{"formula": "CuPt-ordered InGaP2 (11-20)", "case": "film thickness 8.1 Å", "xc": "PBE0@PBE", "E_vac − E_VBM [eV]": 6.05}